compound & system & method & remark & result \\
\hline
the reaction CHCHN* → C2H2* + N* on Si-terminated NiSi2(111) & - & harmonic transition-state theory on r2SCAN+rVV10//rev-vdW-DF2 & the same calculation in rev-vdW-DF2 missed its lab check on barriers; the surface itself rearranges & log10 of the forward rate coefficient in s⁻¹ at 200 °C -9.6; log10 of the forward rate coefficient in s⁻¹ at 300 °C -5.6; log10 of the forward rate coefficient in s⁻¹ at 400 °C -2.9; log10(k$_{rev}$/s⁻¹) at 300 °C, per site at unit coverages 6.1 \\
the reaction Ni(tmeda)Cl2* + Al(CH3)3* → Ni(tmeda)Cl* + Al(CH3)3Cl* on Al/Ni-terminated NiAl(110) & tmeda: tetramethylethylenediamine & harmonic transition-state theory on RPBE//rev-vdW-DF2 & close to its periodic image, so may depend on the cell's size; the path may rise further; only an estimate, as no saddle converged; further bonds break past the saddle & log10 of the forward rate constant in s⁻¹ at 200 °C, per site at unit coverages 3.3; log10 of the forward rate constant in s⁻¹ at 300 °C, per site at unit coverages 4.7; log10 of the forward rate constant in s⁻¹ at 400 °C, per site at unit coverages 5.8; log10(k$_{rev}$/s⁻¹) at 300 °C, per site at unit coverages -0.8 \\
loss of one H atom from adsorbed SiH$_{3}$F to the surface, forming SiH$_{2}$F* and H*, on Si-terminated NbSi$_{2}$(10$\bar{1}$2) & - & harmonic transition-state theory on RPBE//rev-vdW-DF2 & - & log10 of the forward rate coefficient in s⁻¹ at 200 °C 13.0; log10 of the forward rate coefficient in s⁻¹ at 300 °C 13.1; log10 of the forward rate coefficient in s⁻¹ at 400 °C 13.1; log10(k$_{rev}$/s⁻¹) at 300 °C, per site at unit coverages 9.7; log10 of the reaction probability per incident gas molecule at 300 °C -1.0 \\
reaction MoCp2* + O* → Mo(Cp)* + cyclo[CH(O)CHCHCHCH]* on Mo(110) & - & harmonic transition-state theory on RPBE//rev-vdW-DF2 & only an estimate, as no saddle converged & log10 of the forward rate constant in s⁻¹ at 200 °C, per site at unit coverages -7.9; log10 of the forward rate constant in s⁻¹ at 300 °C, per site at unit coverages -4.2; log10 of the forward rate constant in s⁻¹ at 400 °C, per site at unit coverages -1.6; log10(k$_{rev}$/s⁻¹) at 300 °C, per site at unit coverages 12.4 \\
conversion of Ta(NH$_{2}$)Br$_{5}$* to Ta(HBr)(NH)Br$_{4}$* on N-terminated ε-TaN(10$\bar{1}$1) & - & harmonic transition-state theory on RPBE//rev-vdW-DF2 & the barrier may be far too high, as the path may not begin at the reactant's lowest pose & log10 of the forward rate coefficient in s⁻¹ at 200 °C -4.0; log10 of the forward rate coefficient in s⁻¹ at 300 °C -1.0; log10 of the forward rate coefficient in s⁻¹ at 400 °C 1.1; log10 of the reverse rate coefficient in s⁻¹ at 300 °C 10.9 \\
bond scission of adsorbed CH$_{3}$NCH$_{2}$ that gives CH$_{2}$NCH$_{2}$* and H* on copper (111) & - & harmonic transition-state theory on rev-vdW-DF2 & this method missed its lab check on barriers & log10 of the forward rate coefficient in s⁻¹ at 200 °C 1.7; log10 of the forward rate coefficient in s⁻¹ at 300 °C 3.5; log10 of the forward rate coefficient in s⁻¹ at 400 °C 4.7; log10(k$_{rev}$/s⁻¹) at 300 °C, per site at unit coverages 8.2; log10 of the reaction probability per incident gas molecule at 300 °C -6.7 \\
the reaction CF4* → CF3* + F* on Ir(111) & - & harmonic transition-state theory on RPBE//rev-vdW-DF2 & - & log10 of the forward rate coefficient in s⁻¹ at 200 °C -9.8; log10 of the forward rate coefficient in s⁻¹ at 300 °C -5.8; log10 of the forward rate coefficient in s⁻¹ at 400 °C -3.0; log10(k$_{rev}$/s⁻¹) at 300 °C, per site at unit coverages -2.8; log10 of the reaction probability per incident gas molecule at 300 °C -21.5 \\
the reaction Ti(HI)NI* → TiNI* + HI* on N/Ti-terminated TiN(100) & - & harmonic transition-state theory on r2SCAN+rVV10//rev-vdW-DF2 & the same calculation in rev-vdW-DF2 missed its lab check on barriers & log10 of the forward rate coefficient in s⁻¹ at 200 °C 8.8; log10 of the forward rate coefficient in s⁻¹ at 300 °C 9.5; log10 of the forward rate coefficient in s⁻¹ at 400 °C 9.9; log10(k$_{rev}$/s⁻¹) at 300 °C, per site at unit coverages 11.9 \\
the reaction Al(CH3CH(CH3)O)Cl2* → Al(CH3CH(CH3)O)Cl* + Cl* on Al-terminated γ-TiAl(110) & - & harmonic transition-state theory on rev-vdW-DF2 & this method missed its lab check on barriers & log10 of the forward rate coefficient in s⁻¹ at 200 °C 9.8; log10 of the forward rate coefficient in s⁻¹ at 300 °C 10.4; log10 of the forward rate coefficient in s⁻¹ at 400 °C 10.7; log10(k$_{rev}$/s⁻¹) at 300 °C, per site at unit coverages 12.4; log10 of the reaction probability per incident gas molecule at 300 °C 0.0 \\
Rh(211): O$_{2}$* → 2 O* & - & harmonic transition-state theory on rev-vdW-DF2 & this method missed its lab check on barriers; it probably has a faster way to split & log10 of the forward rate coefficient in s⁻¹ at 200 °C 10.8; log10 of the forward rate coefficient in s⁻¹ at 300 °C 11.2; log10 of the forward rate coefficient in s⁻¹ at 400 °C 11.5; log10(k$_{rev}$/s⁻¹) at 300 °C, per site at unit coverages -10.3; log10 of the reaction probability per incident gas molecule at 300 °C 0.0 \\
loss of one H atom from adsorbed CHOH to the surface, forming HCO* and H*, on Si-terminated TaSi$_{2}$(10$\bar{1}$2) & - & harmonic transition-state theory on r2SCAN+rVV10//rev-vdW-DF2 & the same calculation in rev-vdW-DF2 missed its lab check on barriers; the surface itself rearranges & log10 of the forward rate coefficient in s⁻¹ at 200 °C 8.9; log10 of the forward rate coefficient in s⁻¹ at 300 °C 9.6; log10 of the forward rate coefficient in s⁻¹ at 400 °C 10.1; log10(k$_{rev}$/s⁻¹) at 300 °C, per site at unit coverages 3.0 \\
reaction Ru(tmm)(CO)3* → Ru(CO)3* + tmm* on Ru(0001) precovered with 3.1 tmm per nm² & 1.59 nm² cell, tmm: trimethylenemethane & harmonic transition-state theory on rev-vdW-DF2 & this method missed its lab check on clean surfaces' barriers; only an estimate, as no saddle converged; may be too fast, as any rise to the separated fragments isn't counted & log10 of the forward rate coefficient in s⁻¹ at 200 °C -14.0; log10 of the forward rate coefficient in s⁻¹ at 300 °C -10.0; log10 of the forward rate coefficient in s⁻¹ at 400 °C -7.2; common logarithm of the reaction probability per surface collision from the gas phase at 300 °C, layer blocking not included -23.3 \\
CH$_{3}$C(CH$_{2}$)CH$_{3}$* + O* → CH$_{3}$C(CH$_{2}$)CH$_{2}$* + OH* on W(110) & - & harmonic transition-state theory on rev-vdW-DF2 & this method missed its lab check on barriers & log10 of the forward rate constant in s⁻¹ at 200 °C, per site at unit coverages -0.6; log10 of the forward rate constant in s⁻¹ at 300 °C, per site at unit coverages 1.7; log10 of the forward rate constant in s⁻¹ at 400 °C, per site at unit coverages 3.3; log10(k$_{rev}$/s⁻¹) at 300 °C, per site at unit coverages 5.2 \\
reaction TiCl* + H* → Ti* + HCl* on Si-terminated C49-TiSi2(021) (axes a < c < b) & - & harmonic transition-state theory on rev-vdW-DF2 & this method missed its lab check on barriers & log10 of the forward rate constant in s⁻¹ at 200 °C, per site at unit coverages -12.8; log10 of the forward rate constant in s⁻¹ at 300 °C, per site at unit coverages -8.3; log10 of the forward rate constant in s⁻¹ at 400 °C, per site at unit coverages -5.0; log10(k$_{rev}$/s⁻¹) at 300 °C, per site at unit coverages 11.5 \\
breakdown of Al(CH$_{2}$CHCH$_{2}$)(C$_{2}$H$_{5}$)$_{2}$ already adsorbed on Al/Ir-terminated IrAl(110) into Al(CH$_{2}$CHCH$_{2}$)(C$_{2}$H$_{5}$)* and C$_{2}$H$_{5}$* & - & harmonic transition-state theory on rev-vdW-DF2 & this method missed its lab check on barriers & log10 of the forward rate coefficient in s⁻¹ at 200 °C 11.9; log10 of the forward rate coefficient in s⁻¹ at 300 °C 12.1; log10 of the forward rate coefficient in s⁻¹ at 400 °C 12.2; log10(k$_{rev}$/s⁻¹) at 300 °C, per site at unit coverages 8.3; log10 of the reaction probability per incident gas molecule at 300 °C 0.0 \\
reaction Mo((CH3)3CN)2* → Mo(CH3C(CH2)(CH3)N)((CH3)3CN)* + H* on Mo/N-terminated β-Mo2N(001) & - & harmonic transition-state theory on RPBE//rev-vdW-DF2 & the program warned about an electronic state & log10 of the forward rate coefficient in s⁻¹ at 200 °C 3.4; log10 of the forward rate coefficient in s⁻¹ at 300 °C 5.1; log10 of the forward rate coefficient in s⁻¹ at 400 °C 6.2; log10(k$_{rev}$/s⁻¹) at 300 °C, per site at unit coverages 5.6 \\